Simulation summary

[r²SCAN+rVV10] bare TiN(100), MoO2Cl2 adsorbed on a full inhibitor layer of hexamethyldisilazane (bound by SiMe3(NHSiMe3) → Si2C6H18N* + ½ H2; 1.7 per nm²), 1.78 nm² cell (remark: its electronic state is in doubt): shortest distance from the molecule's Mo to the surface's N = 2.21 angstrom, shortest distance from the molecule's O to the surface's Ti = 1.91 angstrom, h(Mo) of the precursor above the uppermost heavy atom of the unperturbed layer = -2.9 angstrom, net molecular charge in the adsorbed state (Bader partitioning) = -1.42 e